First-principles data

amorphous Ta-doped HfO₂ (20 cation % Ta) by r²SCAN+rVV10 (remark: a learned potential made the glass; this method failed its lab check; its conductivities tend to be low) → vibrational thermal conductivity at 600 K in the Allen–Feldman model 0.934 W/m-K
a-Ta-Ge-Ti-O (cation ratio Ta:Ge:Ti = 74:17:9) by r²SCAN+rVV10 (remark: a learned potential made the glass; this method failed its lab check; its conductivities tend to be low) → vibrational thermal conductivity at 100 K in the Allen–Feldman model 0.356 W/m-K, vibrational thermal conductivity at 150 K in the Allen–Feldman model 0.473 W/m-K, vibrational thermal conductivity at 200 K in the Allen–Feldman model 0.555 W/m-K, vibrational thermal conductivity at 250 K in the Allen–Feldman model 0.614 W/m-K, vibrational thermal conductivity at 400 K in the Allen–Feldman model 0.719 W/m-K, vibrational thermal conductivity at 500 K in the Allen–Feldman model 0.754 W/m-K
amorphous Ge17In12Ag5Te66 by r²SCAN+rVV10 (remark: a learned potential made the glass; this method failed its lab check; its conductivities tend to be low) → vibrational thermal conductivity at 600 K in the Allen–Feldman model 0.141 W/m-K
a-Al-La-Ca-O (cation ratio Al:La:Ca = 60:24:16) by r²SCAN+rVV10 (remark: a learned potential made the glass; this method failed its lab check; its conductivities tend to be low) → vibrational thermal conductivity at 600 K in the Allen–Feldman model 1.04 W/m-K
amorphous Ge30Ag19Te51 by r²SCAN+rVV10 (remark: a learned potential made the glass; this method failed its lab check; its conductivities tend to be low) → vibrational thermal conductivity at 100 K in the Allen–Feldman model 0.155 W/m-K, vibrational thermal conductivity at 150 K in the Allen–Feldman model 0.162 W/m-K, vibrational thermal conductivity at 200 K in the Allen–Feldman model 0.164 W/m-K, vibrational thermal conductivity at 250 K in the Allen–Feldman model 0.165 W/m-K, vibrational thermal conductivity at 400 K in the Allen–Feldman model 0.167 W/m-K, vibrational thermal conductivity at 500 K in the Allen–Feldman model 0.167 W/m-K
a-Al₂₅.₆Si₁₃.₈O₄₉.₇N₁₀.₉ by r²SCAN+rVV10 (remark: a learned potential made the glass; this method failed its lab check; its conductivities tend to be low) → vibrational thermal conductivity at 100 K in the Allen–Feldman model 0.503 W/m-K, vibrational thermal conductivity at 150 K in the Allen–Feldman model 0.786 W/m-K, vibrational thermal conductivity at 200 K in the Allen–Feldman model 1.00 W/m-K, vibrational thermal conductivity at 250 K in the Allen–Feldman model 1.16 W/m-K, vibrational thermal conductivity at 400 K in the Allen–Feldman model 1.44 W/m-K, vibrational thermal conductivity at 500 K in the Allen–Feldman model 1.53 W/m-K
a-(Zr₀.₇Ti₀.₃)O₂ by r²SCAN+rVV10 (remark: a learned potential made the glass; this method failed its lab check; its conductivities tend to be low) → vibrational thermal conductivity at 600 K in the Allen–Feldman model 1.29 W/m-K
a-Al-Y-Si-O (cation ratio Al:Y:Si = 54:31:15) by r²SCAN+rVV10 (remark: a learned potential made the glass; this method failed its lab check; its conductivities tend to be low) → vibrational thermal conductivity at 600 K in the Allen–Feldman model 1.17 W/m-K
a-Al-Zr-O (cation ratio Al:Zr = 66:34) by r²SCAN+rVV10 (remark: a learned potential made the glass; this method failed its lab check; its conductivities tend to be low) → vibrational thermal conductivity at 100 K in the Allen–Feldman model 0.464 W/m-K, vibrational thermal conductivity at 150 K in the Allen–Feldman model 0.711 W/m-K, vibrational thermal conductivity at 200 K in the Allen–Feldman model 0.902 W/m-K, vibrational thermal conductivity at 250 K in the Allen–Feldman model 1.04 W/m-K, vibrational thermal conductivity at 400 K in the Allen–Feldman model 1.28 W/m-K, vibrational thermal conductivity at 500 K in the Allen–Feldman model 1.36 W/m-K
amorphous Si42Nb32Ge26 oxide by r²SCAN+rVV10 (remark: a learned potential made the glass; the cells have voids; this method failed its lab check; its conductivities tend to be low) → vibrational thermal conductivity at 100 K in the Allen–Feldman model 0.374 W/m-K, vibrational thermal conductivity at 150 K in the Allen–Feldman model 0.487 W/m-K, vibrational thermal conductivity at 200 K in the Allen–Feldman model 0.560 W/m-K, vibrational thermal conductivity at 250 K in the Allen–Feldman model 0.612 W/m-K, vibrational thermal conductivity at 400 K in the Allen–Feldman model 0.704 W/m-K, vibrational thermal conductivity at 500 K in the Allen–Feldman model 0.738 W/m-K
amorphous Ge22Se78 by r²SCAN+rVV10 (remark: a learned potential made the glass; this method failed its lab check; its conductivities tend to be low) → vibrational thermal conductivity at 600 K in the Allen–Feldman model 0.134 W/m-K
a-W-Pb-Te-O (cation ratio W:Pb:Te = 40:22:38) by r²SCAN+rVV10 (remark: a learned potential made the glass; this method failed its lab check; its conductivities tend to be low) → vibrational thermal conductivity at 100 K in the Allen–Feldman model 0.252 W/m-K, vibrational thermal conductivity at 150 K in the Allen–Feldman model 0.316 W/m-K, vibrational thermal conductivity at 200 K in the Allen–Feldman model 0.360 W/m-K, vibrational thermal conductivity at 250 K in the Allen–Feldman model 0.393 W/m-K, vibrational thermal conductivity at 400 K in the Allen–Feldman model 0.451 W/m-K, vibrational thermal conductivity at 500 K in the Allen–Feldman model 0.471 W/m-K
amorphous germanium-antimony-selenium-sulfur (41 at.% Ge, 7 at.% Sb, 28 at.% Se and 24 at.% S) by r²SCAN+rVV10 (remark: a learned potential made the glass; this method failed its lab check; its conductivities tend to be low) → vibrational thermal conductivity at 600 K in the Allen–Feldman model 0.204 W/m-K
amorphous arsenic-antimony-tellurium-selenium (21 at.% As, 16 at.% Sb, 13 at.% Te and 50 at.% Se) by r²SCAN+rVV10 (remark: a learned potential made the glass; this method failed its lab check; its conductivities tend to be low) → vibrational thermal conductivity at 100 K in the Allen–Feldman model 0.136 W/m-K, vibrational thermal conductivity at 150 K in the Allen–Feldman model 0.143 W/m-K, vibrational thermal conductivity at 200 K in the Allen–Feldman model 0.146 W/m-K, vibrational thermal conductivity at 250 K in the Allen–Feldman model 0.147 W/m-K, vibrational thermal conductivity at 400 K in the Allen–Feldman model 0.149 W/m-K, vibrational thermal conductivity at 500 K in the Allen–Feldman model 0.149 W/m-K
a-Hf-Y-O (cation ratio Hf:Y = 60:40) by r²SCAN+rVV10 (remark: a learned potential made the glass; this method failed its lab check; its conductivities tend to be low) → vibrational thermal conductivity at 600 K in the Allen–Feldman model 0.986 W/m-K
a-Zr₂₅.₉Y₁₀.₁Si₂.₇O₃₉.₂N₂₂.₁ by r²SCAN+rVV10 (remark: a learned potential made the glass; this method failed its lab check; its conductivities tend to be low) → vibrational thermal conductivity at 600 K in the Allen–Feldman model 1.09 W/m-K